Computed values

r2SCAN gives NiPd2Pt2 (I4/mmm) a bulk elastic modulus of 219 GPa.

r2SCAN predicts that scandium monosilicide (ScSi) (I41/amd) has a volumetric mass density of 3.36 g/cc, an energy above the convex hull of competing phases of 31 meV/atom, a cohesive energy per atom of 5.19 eV per atom and a DOS at the Fermi level of 0.64 per eV per atom. In the lab, ScSi (CrB type, Cmcm) shows a density of 3.36 g/cm³.

r2SCAN predicts that Co2PtGe4As2 (010) (P21/c) has a γ_surf of 1.09 J/m2.

r2SCAN gives GdSiSe3 (P21/c) a volumetric mass density of 5.66 g/cc, an energy above the convex hull of competing phases of 0 meV/atom and a cohesive energy per atom of 4.56 eV per atom.